Calculated properties

Task: estimate the r²SCAN result for delafossite LuAgO₂ (space group #166) (temperature: 300 K).
Answer: κph 12 W/m·K, isotopically pure lattice thermal conductivity 12 W/m·K, lattice thermal conductivity at a grain size of 100 nm 7.5 W/m·K, lattice thermal diffusivity (D_lat) 5.5 mm²/s, constant-volume volumetric heat capacity ρc_v 2.22 MJ/(m³ K) and heat-capacity-weighted anharmonic linewidth (% of frequency) 2.3

Task: estimate the r2SCAN+U result for UB4O8 (space group C2/c) (at 300 K).
Answer: κph 12 W/m·K, isotopically pure lattice thermal conductivity 12 W/m·K, lattice thermal conductivity at a grain size of 100 nm 7.2 W/m·K, lattice thermal diffusivity (D_lat) 4.8 mm²/s, constant-volume volumetric heat capacity ρc_v 2.54 MJ/(m³ K) and heat-capacity-weighted anharmonic linewidth (% of frequency) 0.80

Task: estimate the r²SCAN result for SrHgO₂ (space group #166) (temperature: 600 K).
Answer: κph 5.3 W/m·K, isotopically pure lattice thermal conductivity 5.3 W/m·K, lattice thermal conductivity at a grain size of 100 nm 3.6 W/m·K, lattice thermal diffusivity (D_lat) 2.7 mm²/s, constant-volume volumetric heat capacity ρc_v 1.96 MJ/(m³ K) and heat-capacity-weighted anharmonic linewidth (% of frequency) 5.3

Q: What does r2SCAN+rVV10 give for La₂Te₂S (space group #36) (temperature: 300 K)?
A: The κph is 1.7 W/m·K, the isotopically pure lattice thermal conductivity is 1.7 W/m·K, the lattice thermal conductivity at a grain size of 100 nm is 1.3 W/m·K, the lattice thermal diffusivity (D_lat) is 1.4 mm²/s, the constant-volume volumetric heat capacity ρc_v is 1.20 MJ/(m³ K) and the heat-capacity-weighted anharmonic linewidth (% of frequency) is 1.3.